DFT results

Formula & Space group & Case & Theory & Result & experiment \\
\hline
Rb₂CoF₄ & I4/mmm & - & MACE-MPA-0 (machine-learned potential) & atomic volume 18.1 Å³/atom & - \\
CuSbS₂ & P1̄ & neutral missing sulfur atom (v_S) (3-fold site), cell size N_atoms = 32 & HSEsol & theoretical largest energy gap near the Fermi level 1.365 eV; theoretical energy gap between occupied and unoccupied states 1.365 eV & undoped CuSbS2 (phase not stated): band gap 1.55 eV (300 K, indirect, optical absorption) \\
W5RuPt4 & P4/mmm & (110) surface, 7.7 Å film & r2SCAN & DOS within ~0.2 eV of EF 0.732 states/eV per atom & - \\
(101)-oriented Sc₅IrNi₄ surface & P4/mmm & 9.2 Å slab & r2SCAN & surface energy 2.05 J/m^2 & - \\